First-principles data

r2SCAN+rVV10 run on C16H10CdN6S2 in P-1 finished: elastic constant (C24) = -3.7 GPa, elastic constant (C25) = 4.9 GPa, elastic constant (C26) = -9.1 GPa, elastic constant (C34) = -6.2 GPa, elastic constant (C35) = 3.7 GPa, elastic constant (C36) = -4.5 GPa
r2SCAN+rVV10 run on C14H14S2 in P21/c finished: electron effective mass = 3.50 m_e
r2SCAN+rVV10 run on CuTeSe2 in Cm finished: colour CIELAB (L*) = 71, colour CIELAB (a*) = -1, colour CIELAB (b*) = 0.00, colour CIELAB (C*) = 1
r²SCAN run on Y3Ni3Ga8 in Cm finished: mean Bader charge (Y) = 1.66 e, mean Bader charge (Ni) = -0.82 e, mean Bader charge (Ga) = -0.31 e